{"compound": "Bi2TeO6", "space_group": "Cmce", "system": "substitutional Ti impurity at the Te site (Ti_{Te})", "method": "r2SCAN, against HSE06's band edges", "acceptor charge transition level referenced to the VBM [eV]": 1.00, "distance of the deepest charge transition level from the closer band edge [eV]": 1.00}
{"compound": "SnGeTe2", "space_group": "Pm", "system": "Ge self-interstitial (Ge_{i})", "method": "r2SCAN+rVV10, against HSE06's band edges", "acceptor charge transition level referenced to the VBM [eV]": 0.02, "distance of the deepest charge transition level from the closer band edge [eV]": 0.02}
{"compound": "Ag2HgGeSe2S2", "space_group": "C2", "system": "substitutional Li impurity at the Hg site (Li_{Hg})", "method": "a hydrogen-like model (on r2SCAN+rVV10's band mass)", "remark": "a hydrogen-like estimate", "acceptor charge transition level referenced to the VBM [eV]": 0.04, "distance of the deepest charge transition level from the closer band edge [eV]": 0.04}
{"compound": "SnGe4Te4Se", "space_group": "R3m", "system": "Cu on Sn's site", "method": "a hydrogen-like model (on r2SCAN's band mass)", "remark": "a hydrogen-like estimate", "acceptor charge transition level referenced to the VBM [eV]": 0.00, "distance of the deepest charge transition level from the closer band edge [eV]": 0.00}
{"compound": "Al2SiTe", "space_group": "I-42d", "system": "substitutional Fe impurity at the Al site (Fe_{Al})", "method": "r2SCAN, against HSE06's band edges", "acceptor charge transition level referenced to the VBM [eV]": 0.85, "distance of the deepest charge transition level from the closer band edge [eV]": 0.74}
{"compound": "Cd2Sn2SbAs3", "space_group": "C2", "system": "substitutional Mn impurity at the Sn site (Mn_{Sn})", "method": "r2SCAN+rVV10, against HSE06's band edges", "acceptor charge transition level referenced to the VBM [eV]": 0.06, "distance of the deepest charge transition level from the closer band edge [eV]": 0.06}
{"compound": "Ag2Zn(CO3)2", "space_group": "R-3", "system": "substitutional Ga impurity at the C site (Ga_{C})", "method": "r2SCAN, against HSE06's band edges", "acceptor charge transition level referenced to the VBM [eV]": 1.51, "distance of the deepest charge transition level from the closer band edge [eV]": 1.51}
{"compound": "Cu3PSe2S2", "space_group": "Pmn2_1", "system": "substitutional Mn impurity at the P site (Mn_{P})", "method": "r2SCAN, against HSE06's band edges", "acceptor charge transition level referenced to the VBM [eV]": 0.81, "distance of the deepest charge transition level from the closer band edge [eV]": 0.77, "defect-related photoluminescence (PL) peak energy [eV]": 0.73, "classical carrier capture barrier ΔE_b [eV]": 1.61}